DFT results

r²SCAN predicts that monoclinic HfZrN₂O in Cm (remark: doubtful: it includes the strain energy of another functional's geometry) has a formation energy per atom of -2.4 eV atom⁻¹.
GGA-PBE gives rhombohedral LuTiB₂O₆ in R3̄ a formation energy per atom of -2.9 eV atom⁻¹.
PET-MAD-S 1.6 (machine-learned potential) gives tetragonal Pb₄SnS₄Se in I4mm a formation energy per atom of -0.6 eV atom⁻¹.
GGA-PBEsol gives orthorhombic Hg₃SnS₄ in Cmmm a formation energy per atom of -0.2 eV atom⁻¹.
PET-OMat-S (machine-learned potential) gives tetragonal Sr₄H₄Br₃Cl in I4mm a formation energy per atom of -1.5 eV atom⁻¹.
PET-OMat-S (machine-learned potential) gives hexagonal TaWN₂ in P6̄m2 a formation energy per atom of -0.7 eV atom⁻¹.
PBEsol+D3(BJ) gives 2H-SnS₂ a formation energy per atom of -0.6 eV atom⁻¹. In experiments on SnS2 (P-3m1), the formation enthalpy is -36.7 kcal/mol (berndtite).
GGA-PBEsol gives triclinic Sn₃SiS₄Se₄ in P1 a formation energy per atom of -0.4 eV atom⁻¹.